DFT results

divanadium nitride in P$\bar{3}$1m, one C atom captured by the V monovacancy, C neighboring 6 V, matrix N moved off the regular sites, counting the energy to form the vacancy, CH$_{4}$ as C source and H$_{2}$ as by-product, removed V sent to its elemental reservoir
functional: DFT-r2SCAN
remark: not checked against measurements; a site further from the vacancy may bind it more
E$_{sol}$ (no ZPE): 3.99 eV
ZPE-corrected solution energy: 3.45 eV

the reaction CHCCHCHCHC* → CHCCH* + CHCHC* on N/Ti-terminated TiN(100)
functional: RPBE//rev-vdW-DF2
barrier height from the adsorbed reactant to the transition state: 1.59 eV

chlorine-passivated Si(111) surface with one Cl per outermost Si atom, surface Cl atom (bonded to Ru of the adsorbate; 2.3 Å above the adsorbate-free surface's top heavy atom) beside reacted RuO4 (split into ClO2Ru (with Cl from the slab, on Si) and 2 × O (on Si)), θ = 0.87 nm⁻²
functional: HSE06 ΔSCF on r2SCAN+rVV10 geometries
remark: its lab check passed, but had no case like this; other products may be lower; less sure, as electrons probably drifted into a level that the hole pulls down
binding energy E$_{b}$ of the chlorine 2p3/2 level with respect to the vacuum level of the surface without adsorbates (calibrated to one measured line): 203.94 eV

ditantalum nitride in P$\bar{3}$1m, one Ar atom captured by the N monovacancy, the lowest of the inequivalent N sites, Ar next to 4 Ta and 2 N, host Ta displaced off the lattice sites, including the vacancy's formation, Ar taken from Ar gas, removed N referred to the pure element
functional: RPBE on rescaled r2SCAN geometries
remark: not checked against measurements
E$_{sol}$ (no ZPE): 13.54 eV
zero-point-corrected dissolution energy (zero-point term from r²SCAN): 13.59 eV